Computed values

We ran r2SCAN meta-GGA on dimolybdenum nitride (I4_1/amd) and found that its minimal coincident interface area (MCIA) with GaN(0001) at 2% tolerance is 176 Å² and its ε_misfit on GaN(0001) (best simple lattice match) is 10.8 %.